First-principles data

We ran r2SCAN+rVV10 on the ligand transfer O* + SiF4 → O-SiF3* + F*, which hands F to a top Mg atom (originally bonded to 5 O) on clean MgO(100) slab (1.41 nm² cell) (remark: includes a rearrangement of the surface) and found that its new fluorine–magnesium bond length in the product is 2.02 angstrom and its new silicon–oxygen bond length in the product is 1.58 angstrom.